Simulation summary

PBE0-D3(BJ) on r2SCAN+rVV10 geometries predicts that the reaction Si-O + CH3OH → Si-OCH3 + H-O of one molecule with one Si-O bond in amorphous SiOC (9 at.% C, no H, modeled as Si₄₂C₁₀O₆₄) (attack at Si bearing 3 O and 1 C, leaving O attached to 2 Si with a bond angle of 125°, at one 1.68 Å bond selected for a low-energy product) (remark: the glass is a bond-switching model) has a calculated zone-centre energy gap of the cell prior to the molecule's arrival of 7.16 eV, a calculated cell bandgap at the Γ point with the molecule adjacent, prior to reaction of 7.28 eV, a calculated E_LUMO − E_HOMO at Γ for the TS cell of 7.27 eV and a calculated HOMO–LUMO gap of the product cell at Γ of 7.42 eV.
PBE0-D3(BJ) on r2SCAN+rVV10 geometries predicts that the reaction Si-N + HCl → Si-Cl + H-N of one molecule with one Si-N bond in amorphous phase of Hf₂Si₂O₅N₂ (at one 1.78 Å bond picked for a low product and as typical, with the attacked Si bonded to 3 O and 1 N, and the leaving N to 3 Si at angles of 116° and 120° to the bond) (remark: a learned potential made the glass) has a calculated zone-centre energy gap of the cell prior to the molecule's arrival of 4.96 eV.
r2SCAN+rVV10 gives the reaction Ge-Ge + HF → Ge-F + H-Ge of one molecule with one Ge-Ge bond in amorphous GeSe (at one 2.53 Å bond picked as typical, with the attacked Ge bonded to 2 Se and 2 Ge, and the leaving Ge to 2 Se and 2 Ge at angles of 95°, 108° and 139° to the bond) (remark: a learned potential made the glass) a calculated zone-centre energy gap of the cell prior to the molecule's arrival of 1.00 eV, a calculated cell bandgap at the Γ point with the molecule adjacent, prior to reaction of 0.99 eV, a calculated E_LUMO − E_HOMO at Γ for the TS cell of 0.74 eV and a calculated HOMO–LUMO gap of the product cell at Γ of 0.77 eV.
PBE0-D3(BJ) on r2SCAN+rVV10 geometries predicts that the reaction Si-H + NH3 → Si-NH2 + H2 of one molecule with one Si-H bond in hydrogenated silicon-rich silicon nitride (SRN, a-SiN:H, H atomic fraction 13%) represented by Si₅₂N₅₆H₁₆ (for a single site chosen for its low-energy transition state, bond length 1.49 Å, the Si under attack bound to 2 H and 2 N and the departing H to 1 Si) (remark: the glass is a bond-switching model) has a calculated zone-centre energy gap of the cell prior to the molecule's arrival of 3.99 eV, a calculated cell bandgap at the Γ point with the molecule adjacent, prior to reaction of 3.96 eV, a calculated E_LUMO − E_HOMO at Γ for the TS cell of 4.02 eV and a calculated HOMO–LUMO gap of the product cell at Γ of 3.98 eV.
PBE0-D3(BJ) on r2SCAN+rVV10 geometries predicts that the reaction Zr-O + NH3 → Zr-NH2 + H-O of one molecule with one Zr-O bond in amorphous Zr2Al2O7 (at one 2.03 Å bond picked for a low transition state and for a low product, with the attacked Zr bonded to 7 O, and the leaving O to 1 Al and 2 Zr at angles of 104° and 129° to the bond) (remark: a learned potential made the glass; the attacked bond doesn't fully break) has a calculated E_LUMO − E_HOMO at Γ for the TS cell of 5.47 eV and a calculated HOMO–LUMO gap of the product cell at Γ of 5.73 eV.
PBE0-D3(BJ) on r2SCAN+rVV10 geometries gives the reaction Si-C + HCl → Si-Cl + H-C of one molecule with one Si-C bond in amorphous SiOCN with 11% H (modelled as Si40O40N18C10H14) (at one 1.98 Å bond picked for a low product, with the attacked Si bonded to 2 O, 1 N and 1 C, and the leaving C to 2 H and 2 Si at angles of 97°, 109° and 140° to the bond) (remark: the glass is a bond-switching model) a calculated zone-centre energy gap of the cell prior to the molecule's arrival of 6.46 eV, a calculated cell bandgap at the Γ point with the molecule adjacent, prior to reaction of 6.48 eV, a calculated E_LUMO − E_HOMO at Γ for the TS cell of 6.24 eV and a calculated HOMO–LUMO gap of the product cell at Γ of 6.56 eV.
r2SCAN+rVV10 predicts that the reaction Si-O + H2 → Si-H + H-O of one molecule with one Si-O bond in amorphous SiOₓ with x = 1.75 (modelled as Si40O70) (at one 1.65 Å bond picked for a low transition state, with the attacked Si bonded to 3 O and 1 Si, and the leaving O to 2 Si at an angle of 135° to the bond) (remark: the glass is a bond-switching model) has a calculated zone-centre energy gap of the cell prior to the molecule's arrival of 4.81 eV, a calculated cell bandgap at the Γ point with the molecule adjacent, prior to reaction of 4.83 eV, a calculated E_LUMO − E_HOMO at Γ for the TS cell of 4.79 eV and a calculated HOMO–LUMO gap of the product cell at Γ of 4.88 eV.
r2SCAN+rVV10 predicts that the reaction Si-O + HCl → Si-Cl + H-O of one molecule with one Si-O bond in densified a-SiO₂ (one representative site, d(Si–O) = 1.62 Å, ∠Si–O–Si = 139°, attacked Si bound to 4 O, leaving O to 2 Si) (remark: the glass is a bond-switching model; the attacked bond doesn't fully break) has a calculated E_LUMO − E_HOMO at Γ for the TS cell of 4.95 eV and a calculated HOMO–LUMO gap of the product cell at Γ of 4.92 eV.
PBE0-D3(BJ) on r2SCAN+rVV10 geometries predicts that the reaction Al-O + NH3 → Al-NH2 + H-O of one molecule with one Al-O bond in amorphous phase of Al₂SiO₅ (at one 1.72 Å bond selected for low transition-state and product energies, attacked Al coordinated by 4 O, leaving O by 2 Al, Al–O–Al angle 169°) (remark: a learned potential made the glass; the attacked bond doesn't fully break) has a calculated E_LUMO − E_HOMO at Γ for the TS cell of 6.45 eV and a calculated HOMO–LUMO gap of the product cell at Γ of 6.48 eV.
PBE0-D3(BJ) on r2SCAN+rVV10 geometries predicts that the reaction La-O + HCl → La-Cl + H-O of one molecule with one La-O bond in amorphous phase of La₂O₃ (for one 2.46 Å bond chosen as representative, with 7 O around the La under attack and 4 La around the leaving O, at 104°, 106° and 135° to the bond) (remark: a learned potential made the glass; the molecule falls apart with no barrier; the attacked bond doesn't fully break) has a calculated HOMO–LUMO gap of the product cell at Γ of 5.74 eV.
PBE0-D3(BJ) on r2SCAN+rVV10 geometries predicts that the reaction Zn-O + HF → Zn-F + H-O of one molecule with one Zn-O bond in amorphous Zn2SiO4 (at one 2.03 Å bond picked for a low product, with the attacked Zn bonded to 4 O, and the leaving O to 1 Si and 2 Zn at angles of 91° and 139° to the bond) (remark: a learned potential made the glass) has a calculated zone-centre energy gap of the cell prior to the molecule's arrival of 4.85 eV.
PBE0-D3(BJ) on r2SCAN+rVV10 geometries predicts that the reaction Te-O + NH3 → Te-NH2 + H-O of one molecule with one Te-O bond in amorphous phase of TeO₂ (at one 1.84 Å bond picked for a low transition state, with the attacked Te bonded to 4 O, and the leaving O to 1 Te) (remark: a learned potential made the glass; the attacked bond doesn't fully break) has a calculated E_LUMO − E_HOMO at Γ for the TS cell of 4.64 eV and a calculated HOMO–LUMO gap of the product cell at Γ of 4.17 eV.
PBE0-D3(BJ) on r2SCAN+rVV10 geometries predicts that the reaction Ga-O + HCl → Ga-Cl + H-O of one molecule with one Ga-O bond in amorphous phase of InGaZnO₄ (one representative 1.92 Å bond, the attacked gallium having 5 O neighbours and the leaving O having 1 Ga, 2 Zn and 1 In neighbours at 102°, 105° and 109° from the bond) (remark: a learned potential made the glass; the molecule falls apart with no barrier; the attacked bond doesn't fully break) has a calculated HOMO–LUMO gap of the product cell at Γ of 3.21 eV.
PBE0-D3(BJ) on r2SCAN+rVV10 geometries gives the reaction Ge-S + HCl → Ge-Cl + H-S of one molecule with one Ge-S bond in amorphous phase of GeS₂ (one representative site, d(Ge–S) = 2.21 Å, ∠Ge–S–Ge = 98°, attacked Ge bound to 4 S, leaving S to 2 Ge) (remark: a learned potential made the glass; leaves out any barrier to the bond's final parting) a calculated E_LUMO − E_HOMO at Γ for the TS cell of 2.79 eV.
PBE0-D3(BJ) on r2SCAN+rVV10 geometries gives the reaction Ti-O + HF → Ti-F + H-O of one molecule with one Ti-O bond in amorphous phase of SrTiO₃ (one reaction site chosen for a low transition state: 1.8 Å bond, attacked Ti 5-fold coordinated by O, leaving O linked to 1 Ti and 3 Sr, making angles of 100°, 100° and 106° with the bond) (remark: a learned potential made the glass; the molecule falls apart with no barrier; the attacked bond doesn't fully break) a calculated HOMO–LUMO gap of the product cell at Γ of 5.52 eV.
r2SCAN+rVV10 gives the reaction Nb-O + HF → Nb-F + H-O of one molecule with one Nb-O bond in amorphous phase of Nb₂O₅ (single typical site: bond length 1.9 Å, Nb under attack with 6 O neighbors, departing O with 3 Nb neighbors and angles to the bond of 106° and 131°) (remark: a learned potential made the glass; the attacked bond doesn't fully break) a calculated E_LUMO − E_HOMO at Γ for the TS cell of 3.13 eV and a calculated HOMO–LUMO gap of the product cell at Γ of 3.14 eV.
r2SCAN+rVV10 predicts that the reaction Al-O + NH3 → Al-NH2 + H-O of one molecule with one Al-O bond in amorphous phase of Al₃O₃N (at one 1.78 Å bond picked for a low transition state and for a low product, with the attacked Al bonded to 4 O and 1 N, and the leaving O to 3 Al at angles of 131° and 134° to the bond) (remark: a learned potential made the glass; the attacked bond doesn't fully break) has a calculated E_LUMO − E_HOMO at Γ for the TS cell of 3.92 eV and a calculated HOMO–LUMO gap of the product cell at Γ of 3.80 eV.
r2SCAN+rVV10 gives the reaction Si-O + H2S → Si-SH + H-O of one molecule with one Si-O bond in amorphous phase of Si₂N₂O (one typical bond, r = 1.61 Å, θ(Si–O–Si) = 163°, nearest neighbors of attacked Si: 1 O and 3 N, of leaving O: 2 Si) (remark: a learned potential made the glass; the highest of 2 saddles; a higher saddle may lie on the way) a calculated E_LUMO − E_HOMO at Γ for the TS cell of 3.46 eV.
PBE0-D3(BJ) on r2SCAN+rVV10 geometries predicts that the reaction Se-Se + HF → Se-F + H-Se of one molecule with one Se-Se bond in amorphous As2Se3 (at one 2.35 Å bond picked for a low transition state, with the attacked Se bonded to 1 Se and 1 As, and the leaving Se to 1 Se and 1 As at an angle of 92° to the bond) (remark: a learned potential made the glass; the attacked bond doesn't fully break) has a calculated HOMO–LUMO gap of the product cell at Γ of 2.58 eV.